rev-vdW-DF2 gives As substituting for S (next to 3 Zr) in ZrPtS2Se2 (space group P3m1) (1 in 8) a density of states within about 0.4 eV of the Fermi level of 0.194 states/eV per atom. Measurements on TiC (Fm-3m) find a mean surface energy of 1.19 J/m² (face). GGA-PBEsol predicts that the (001) surface of B1 titanium carbide (17.2 Å film) has a surface energy of 1.9 J/m². MACE-MPA-0 (machine-learned potential) gives IrPd (space group P4/mmm, No. 123) a volume of 15 Å³ per atom. r²SCAN gives ordered Sn$_{0.25}$Si$_{0.75}$ (space group P3m1, No. 156) a calculated band gap of 0.2 eV. HSE06@PBE gives the (001) surface of monoclinic silver carbonate (5.0 Å film) a calculated smallest direct gap of 3.218 eV. PET-MAD-S 1.6 (machine-learned potential) gives SrSnP (space group P4/nmm) a formation energy of -0.9 eV per atom. GGA-PBEsol gives K$_3$Ta$_2$NbO$_9$ (space group P4/mmm, No. 123) a calculated widest gap near the Fermi level of 1.592 eV and a calculated gap between filled and empty levels of 1.592 eV. r2SCAN+rVV10 predicts that PdTaNbS6 (space group Cm) has a density of states within about 0.2 eV of the Fermi level of 0.136 states/eV per atom. GGA-PBE predicts that the (100) surface of Hf$_5$ZrN$_6$ (space group C2/m, No. 12) (14.5 Å film) has a work function of 3.6 eV. GGA-PBE gives the point defect Zn$_\text{Si}$ (next to 2 Ge and 6 Ni) in ordered NiSi$_{0.75}$Ge$_{0.25}$ (space group Pm, No. 6) (16.7% Zn) a density of states within about 0.4 eV of the Fermi level of 0.270 states/eV per atom. r2SCAN+rVV10 gives wulfenite (lead molybdate) (space group I4$_1$/a, No. 88) a calculated band gap of 2.9 eV. GGA-PBEsol predicts that the (100) surface of CaLi2 (space group I4/mmm) (9.5 Å film) has a mean distance to the nearest neighbour of 3.175 Å, a distance between the film's outermost nuclei of 7.898 Å and a shortest distance between two atoms of 3.014 Å. GGA-PBEsol predicts that K5NaSb2O8 (space group P2) has a mean distance from K to its 2 nearest neighbours of 2.596 Å and a mean distance from Na to its 2 nearest neighbours of 2.235 Å. GGA-PBEsol predicts that the (11-20) surface of ordered Cd$_{0.5}$Mg$_{0.5}$S (space group P3m1, No. 156) (8.2 Å film) has an electron affinity of 3.9 eV. LAK gives the point defect V$_\text{O}$ (q = 0) (site 2 of 6) in NbTi$_3$O$_8$ (space group Pmm2, No. 25) (24-atom cell, from the pure elements) (remark: doubtful: it includes the strain energy of another functional's geometry) a formation energy of 5.8 eV. GGA-PBEsol predicts that Mg$_2$Pt$_2$TiMnO$_8$ (space group C2/m, No. 12) has a formation energy of -1.8 eV per atom. GGA-PBEsol gives the (101) surface of B11 TiCu (8.3 Å film) a density of states within about 0.2 eV of the Fermi level of 1.000 states/eV per atom. MACE-MPA-0 (machine-learned potential) gives Pb3ZrSn2O9 (space group Amm2) a volume of 15 Å³ per atom. PET-OMat-S+D3(BJ) (machine-learned potential) gives YTaBr$_5$Cl$_3$ (space group P1, No. 1) a formation energy of -1.7 eV per atom. r2SCAN+rVV10 predicts that the point defect Se$_\text{Cl}$ in CdCl2-type nickel chloride (space group R-3m, No. 166) (under -2% of biaxial strain in the (0001) plane, 7.14% Se) has a net spin moment of the cell of 13 μB and a largest spin moment on one atom of 1.550 μB. As measured, HgS (phase not stated) has an ionisation energy of 5.9 eV (photoelectric threshold). GGA-PBEsol gives the (10-10) surface of HgS (space group P63mc) (10.8 Å film) an ionization energy of 5.0 eV. As measured, InP (F-43m) has a band gap of 1.34 eV (298 K). DFT-LDA gives indium phosphide (space group P6$_3$/mmc, No. 194) a calculated band gap of 0.0 eV. PBE+D3(BJ) predicts that the (010) surface of CdHgZnTe$_3$ (space group Imm2, No. 44) (11.4 Å film) has a calculated band gap of 0.9 eV. vdW-DF-C09 predicts that ZrVS$_2$Se$_2$ (space group Pm, No. 6) has a density of states within about 0.2 eV of the Fermi level of 0.513 states/eV per atom, a spin polarisation near the Fermi level of 72.54 % and a largest spin moment on one atom of 1.145 μB. DFT-LDA predicts that the (010) surface of MgSn2O3 (space group P21/m) (4.0 Å film) has an electron affinity of 2.8 eV. PBE0@PBE predicts that a neutral Al-on-Ga antisite (site 2 of 5) in Ga5AlPAs5 (space group Pm) (24-atom cell) has a calculated widest gap near the Fermi level of 2.100 eV and a calculated gap between filled and empty levels of 2.100 eV. PET-OMat-S (machine-learned potential) predicts that the point defect Mo$_\text{V}$ in vanadium aluminum carbide MAX phase (1 in 16) has a substitution energy of 0.6 eV. r²SCAN predicts that the (11-20) surface of InAl$_2$Sb$_3$ (space group P3m1, No. 156) (6.7 Å film) has a mean distance to the nearest neighbour of 2.693 Å, a distance between the film's outermost nuclei of 5.241 Å and a shortest distance between two atoms of 2.651 Å. GGA-PBE predicts that the (100) surface of ordered NaCl$_{0.6}$Br$_{0.4}$ (space group C2/m, No. 12) (9.1 Å film) (remark: doubtful: it includes the strain energy of another functional's geometry) has a surface energy of 0.2 J/m². r²SCAN gives the point defect Se$_\text{Sb}$ (next to 4 In) in In$_4$AlN$_2$Sb$_3$ (space group Cm, No. 8) (1 in 9) a density of states within about 0.4 eV of the Fermi level of 0.180 states/eV per atom. PBE+U gives Fe substituting for Sn in cubic BaSnO3 (space group Pm-3m) (25% Fe) (remark: doubtful: the moment doesn't fit the electron count, so bands are partly filled on this k-mesh) a net spin moment of the cell of 4.29 μB and a largest spin moment on one atom of 3.964 μB. HSE03 gives the (010) surface of NbVO$_5$ (space group Cm, No. 8) (3.7 Å film) an electron affinity of 4.3 eV.